DFT results

Calculations on the reaction [C6H5N]H* + AlMe2(OiPr) → [C6H5N]AlMe(OiPr)* + CH4 (AlMe2(OiPr) = isopropoxodimethylaluminium) at a full inhibitor layer of aniline (bound by aniline + OH* → C6H6N* + H2O; 4.5 per nm²), less one molecule per cell, on non-crystalline Al₂O₃ with 7.2 surface OH groups per square nanometer (10 Pa gas pressure, 1.11 nm² cell) with transition-state theory on ωB97M-V//r2SCAN+rVV10 (remark: not checked against measurements; one patch of a glass that a learned potential made; the slab has a lower form; with estimated vibrations) yield a log10 of the net rate per site in s⁻¹, ignoring competing reactions (150 °C) of -6.4, a log10 of the net rate per site in s⁻¹, ignoring competing reactions (250 °C) of -6.3 and a log10 of the net rate per site in s⁻¹, ignoring competing reactions (350 °C) of -6.2.

With DD-PBE0 on HSE06 geometries, we obtain for interstitial niobium in diamond cubic Si in Fd3̄m (charge +1, spin 1, about C3v symmetry, nucleus: Nb with 10 Si at 2.44 to 2.81 Å, part of the defect and with the most spin) (remark: transition-metal guests' couplings missed their lab check; sensitive to the k-mesh; the orbital term is left out, and may be large) an axial ⁹³Nb hyperfine coupling b (A∥ = a + 2b) of -15.7 MHz.

With r2SCAN+rVV10, we obtain for the reaction SiMe3(NMe2) → C5H14NSi* + H* (by C-H scission; SiMe3(NMe2) = (dimethylamino)trimethylsilane) on Ru (0001), bare (cell footprint 1.01 nm²) a Bader charge of the reacting C atom at the transition state of -0.96 e and a Bader charge of the reacting H atom at the transition state of -0.02 e.

With a collision-limit estimate on PBE0-D3(BJ) with Lindemann falloff, we obtain for the gas-phase reaction HfI4 → HfI3 + I (remark: not checked against measurements) a log10 of an upper bound on the rate constant in s⁻¹ (300 °C, in 100 Pa of N2) of -15.4.